Calculations on Mg2NbN3 (C2/c) with HSE06 yield a κ_L along the highest-κ_L direction (BTE, HSE06, 300 K) of 31.86 W/(m K) and a κ_L enhancement of the isotopically pure crystal over natural abundance at 300 K in HSE06 of 1.21 %.
Calculations on Ca2Pd2Bi intermetallic (P4/mbm, #127) with r2SCAN yield a volumetric mass density of 7.22 g/cm3, an energy relative to competing phases of 113 meV atom⁻¹, a cohesion energy of 3.66 eV atom⁻¹ and an electronic density of states at the Fermi level N(E_F) of 0.48 per eV per atom.
Calculations on the (012) surface plane of Zr6ON2 (Pnnm, #58) with r2SCAN yield a work function Φ of 3.13 eV.
Calculations on the titanium niobium carbide Ti5NbC3 (C2/m, #12) with r2SCAN+rVV10, with independent particles yield a film extinction coefficient at 365 nm of 2.27 and a n_film(365 nm) of 2.79.
Calculations on the magnesium zinc phosphide MgZn2P2 (P-3m1, #164) with r2SCAN+rVV10 yield a lattice thermal conductivity along the most conductive direction at 300 K (BTE, r2SCAN) of 4.34 W/(m K).
Calculations on the barium bismuth niobium oxide BaBi2Nb2O9 (I4/mmm, #139) with r2SCAN with the gap of HSE06, with independent particles yield a film extinction coefficient at 532 nm of 0.00 and a n_film(532 nm) of 2.44.
With r2SCAN+rVV10, we obtain for the (102) surface of Be2GeSiN4 (I-4) (remark: may be polar) a surface energy of 2.90 J/m2.
Calculations on BaMg2(PO4)2 (R-3) with r2SCAN yield a volumetric mass density of 3.97 g/cm3, an energy relative to competing phases of -12 meV atom⁻¹ and a cohesion energy of 5.66 eV atom⁻¹.
Calculations on ordered Mg0.5Zn0.5Te0.5Se0.5 (P3m1, #156) with r2SCAN yield an E_f of -0.99 eV atom⁻¹.
Calculations on the (100) surface plane of strontium neodymium gallium oxide SrNdGaO4 (I4mm, #107) with r2SCAN+rVV10 yield a surface energy of 1.45 J/m2.
With HSE06, on the structure from r2SCAN+U, we obtain for the lanthanum iron chromium oxide La2FeCrO6 (P21/c, #14) an optical dielectric constant of 5.13.
With phonons at Γ and the response to a field (r2SCAN), we obtain for ordered Mg0.5Cd0.5GeP2 (I-4, #82) an AMSET input static dielectric constant ε_0 of 11.8 and an effective polar-optical-phonon (POP) energy of 43 meV.
Calculations on UNi8 (I4/mmm) with r2SCAN yield a mean atomic volume of 11.6 Å^3/atom.
Calculations on the (10-1) surface of SrAl2O4 (C2) with r2SCAN+rVV10 yield a surface energy of 1.70 J/m2.
With r2SCAN+rVV10, we obtain for C15 SrPt2 a net magnetic moment μ of 0.00 μ_B/atom.
Calculations on the barium scandium oxide Ba2Sc2O5 (Pbam, #55) (start: r²SCAN) with G0W0 from r2SCAN yield a minimum direct gap from r²SCAN-based G₀W₀ of 4.72 eV and a G₀W₀/r²SCAN gap difference E_g(direct) − E_g(fundamental) of 0.13 eV.